Computed values

* Si3As4 (No. 11), temperature: 300: DFT-HSE06 BTE-predicted c-direction phonon thermal conductivity κph at 300 K in HSE06 2.24 W/m-K
* bismuth scandate (No. 161): DFT-r2SCAN ΔEf -2.5 eV atom⁻¹
* Ba2AgP (Fm-3m): r2SCAN+rVV10 calculated smallest direct gap 0.75 eV
* LaBe2C2 (No. 127): DFT-r2SCAN ΔEf -0.1 eV atom⁻¹